First-principles data

* Zr4C3N (space group R-3m), interstitial Al: DFT-r2SCAN binding energy of one added Al atom -6.24 eV, voltage for one added Al atom -2.08 V, volume that one added Al atom takes up 17.9 Å³, change of the cell's net moment with one Al atom added 0.00 μB
* Sr3Ag3Cd2 (space group Cmcm, No. 63), neutral V_{Sr}, Sr-rich regime: DFT-r2SCAN defect formation energy 1.83 eV
* InAlN2 (space group Pmc21, No. 26): DFT-r2SCAN bulk modulus 172 GPa
* Y4Mg3In (space group R-3m): DFT-r2SCAN surface energy of the lowest termination of the easiest face 0.95 J/m², work function of the lowest termination of the easiest face 3.47 eV